Computed values

DFT-LDA predicts that Co<sub>4</sub>NbTi in F-43m, #216 (+1.5% biaxial strain in the (001) plane, other dimensions held) has a magnetic moment of 0.09 μB/atom.
DFT-LDA predicts that WTiO<sub>5</sub> in Amm2, #38 has a lattice constant a of 3.742 Å, a lattice constant b of 3.780 Å, a lattice constant c of 12.55 Å, a density of 5.830 g/cm³, a mean distance to the nearest neighbour of 1.874 Å and a shortest distance from O to its first shell of neighbours of 1.810 Å.
DFT (PBEsol) gives cesium fluorosilicate (Cs<sub>2</sub>SiF<sub>6</sub>) in Fm-3m, #225 an electron effective mass of 0.50 m_e.
PBE+U gives Co<sub>14</sub>Sm<sub>3</sub>GdC<sub>6</sub> in P6/mmm, #191 a lattice constant a of 5.019 Å and a lattice constant c of 12.55 Å.